Computed values

We ran DFT (r2SCAN) on cleavage through a sheet of Pt on Ta sites in the (10-10) plane of TaN (P-6m2) (WC-type structure, 2.95 Pt per nm² or 1 per 4 primitive cells of the plane, neutral cell, cut between atomic planes 1.70 Å apart, with N outermost on one side and Ta on the other) (remark: r2SCAN probably overstates the clean faces' magnetism) and found that its rigid decohesion energy at an opening of 0.25 Å is 0.515 J m⁻², its rigid decohesion energy at an opening of 0.45 Å is 1.302 J m⁻², its rigid decohesion energy at an opening of 0.65 Å is 2.130 J m⁻², its rigid decohesion energy at an opening of 0.9 Å is 3.024 J m⁻², its rigid decohesion energy at an opening of 1.4 Å is 4.014 J m⁻² and its rigid decohesion energy at an opening of 2.2 Å is 4.401 J m⁻². We ran DFT-PBEsol on brittle cleavage along a (0001) sheet of Hf solutes occupying Co lattice sites in hexagonal Co (P63/mmc) (4.78 Hf per nm² or 1 per 4 primitive cells of the plane, neutral cell, cut between atomic planes 1.98 Å apart) and found that its rigid decohesion energy at an opening of 2.2 Å is 4.525 J m⁻² and its energy per unit area to pull the two halves far apart without relaxation is 4.917 J m⁻². We ran DFT (r2SCAN) on (0001) cleavage of hexagonal Si2V (P6222) (C40 structure, cut between atomic planes 2.11 Å apart, with V and Si outermost on both sides) (remark: r2SCAN probably overstates the clean faces' magnetism) and found that its rigid decohesion energy at an opening of 0.15 Å is 0.183 J m⁻², its rigid decohesion energy at an opening of 0.3 Å is 0.619 J m⁻², its rigid decohesion energy at an opening of 0.45 Å is 1.154 J m⁻², its rigid decohesion energy at an opening of 0.51 Å is 1.387 J m⁻², its rigid decohesion energy at an opening of 0.6 Å is 1.736 J m⁻² and its rigid decohesion energy at an opening of 0.8 Å is 2.455 J m⁻². We ran DFT (r2SCAN) on cleavage on the (110) plane of CuBe (Pm-3m) (cut between atomic planes 1.89 Å apart, with Cu and Be outermost on both sides) and found that its rigid decohesion energy at an opening of 1.4 Å is 3.048 J m⁻², its rigid decohesion energy at an opening of 1.9 Å is 3.558 J m⁻², its rigid decohesion energy at an opening of 2.6 Å is 3.783 J m⁻², its rigid decohesion energy at an opening of 3.6 Å is 3.880 J m⁻² and its energy per unit area to pull the two halves far apart without relaxation is 3.911 J m⁻².